First-principles data

1. Sr2CuTcO5 in No. 47: r2SCAN magnetic moment 0.00 μB/atom